formula & symmetry & functional & result \\
\hline
monoclinic Ag1 Al1 Cu1 In2 Li1 Mg4 S10 & C2, #5 & DFT (r2SCAN) & net spin moment 0.00 μB/atom \\
orthorhombic Co1 Pt1 (061) surface & Cmcm, #63 & DFT (r2SCAN) & workfunction 4.81 eV \\
monoclinic Al1 Fe2 Pd2 Pt1 & P2/m, #10 & DFT (r2SCAN) & net spin moment 0.00 μB/atom \\
orthorhombic Hf2 Ni8 P1 Zn1 & Pmmm, #47 & DFT (PBEsol) & G 83 GPa; Young's modulus 218 GPa \\